{"formula": "GaIn4Sb5", "sg": "R3m", "xc": "r²SCAN", "remark": "doubtful: it includes the strain energy of another functional's geometry", "formation energy [eV per atom]": -0.22}
{"formula": "SiSeS", "sg": "I212121", "xc": "GGA-PBEsol", "formation energy [eV per atom]": -0.53}
{"formula": "Pb5SnO8", "sg": "P42212", "xc": "GGA-PBE", "remark": "doubtful: it includes the strain energy of another functional's geometry", "formation energy [eV per atom]": -1.12}
{"formula": "In2Sb2SeTe5", "sg": "Cm", "xc": "PET-OMat-S (machine-learned potential)", "formation energy [eV per atom]": -0.21}
{"formula": "Zr3Hf3N4", "sg": "Cm", "xc": "LAK", "remark": "doubtful: it includes the strain energy of another functional's geometry", "formation energy [eV per atom]": -1.42}
{"formula": "hexagonal WSi2", "sg": "P6222", "xc": "optB88-vdW", "remark": "doubtful: it includes the strain energy of another functional's geometry", "formation energy [eV per atom]": -0.07, "experiment": "WSi2 (I4/mmm): formation enthalpy -93.5 kJ/mol (298 K)"}
{"formula": "SrBa3F8", "sg": "Pm-3m", "xc": "LDA", "formation energy [eV per atom]": -4.32}
{"formula": "Nb3Na2KS9", "sg": "P3m1", "xc": "PET-OMat-S+D3(BJ) (machine-learned potential)", "formation energy [eV per atom]": -0.95}
{"formula": "SnCo2Sc2Si", "sg": "Fmm2", "xc": "PET-OMat-S (machine-learned potential)", "formation energy [eV per atom]": -0.29}
{"formula": "NbTaAsP", "sg": "Pmm2", "xc": "GGA-PBEsol", "remark": "doubtful: it includes the strain energy of another functional's geometry", "formation energy [eV per atom]": -0.85}
{"formula": "Ta2PdTe2SSe3", "case": "atomically thin sheet", "xc": "MACE-MPA-0 (machine-learned potential)", "formation energy [eV per atom]": -0.62}
{"formula": "PbGe2Si3C3Sn3", "sg": "Cm", "xc": "r²SCAN", "formation energy [eV per atom]": 0.51}
{"formula": "Li2ReCl6", "sg": "R-3", "case": "sheet, 1 layer", "xc": "PBE+D3(BJ)", "formation energy [eV per atom]": -1.25}
{"formula": "wurtzite CdS", "sg": "P63mc", "xc": "GGA-PBEsol", "formation energy [eV per atom]": -0.64, "experiment": "formation enthalpy -144 kJ/mol (298 K)"}
{"formula": "Ca6N2SbAs", "sg": "Fm-3m", "xc": "WC", "formation energy [eV per atom]": -1.33}
{"formula": "Zn2HgCdP2BrCl", "sg": "Cm", "xc": "GGA-PBEsol", "formation energy [eV per atom]": -0.40}